Simulation summary

HSE06@PBE predicts that a 2D sheet of ordered Bi₂Se₀.₅S₂.₅ in Pm, no. 6 (2-layer slab) (remark: doubtful) has an ionization energy of 6.03 eV. DFT (PBEsol) gives InGaAlP3 in Imm2 an a-axis lattice constant of 3.946 angstrom, a b-axis lattice constant of 3.954 angstrom, a cell length c of 16.82 angstrom, a calculated density of 3.852 g/cc, an average distance from each atom to its closest neighbor of 2.397 angstrom and a minimum nearest-neighbour distance of 2.372 angstrom. AM05 predicts that a (001)-cut slab of W₂Ta (≈14-Å-thick layer, film plane {110} in the underlying cubic frame, outermost W exchanged for Mo) has a WF of 4.16 eV. DFT-LDA predicts that the (010) surface of AlGaAs2 in Cm (9.9 Å film) has a calculated energy band gap of 1.33 eV. HSE06@PBE predicts that the (110) face of BSbO₄ in I4₁/amd, no. 141 (film thickness 4.4 Å) has a calculated min. direct gap of 3.243 eV. DFT (PBEsol) gives a (11-20) film of NbN (about 9 Å thick, with Ta for the outermost Nb) a DOS near EF (about ±0.2 eV) of 0.555 states/eV per atom. DFT-LDA gives a molybdenum-for-niobium substitution (Mo_{Nb}) in ordered Ta₀.₅Nb₀.₅C in P6̄m2, no. 187 (on 1 of 9 sublattice sites) a ΔE_sub of 0.04 eV. DFT (PBEsol) predicts that the (010) face of ordered TaAs₀.₅P₀.₅ in Imm2, no. 44 (film thickness 5.1 Å) has a DOS near EF (about ±0.2 eV) of 0.805 states/eV per atom.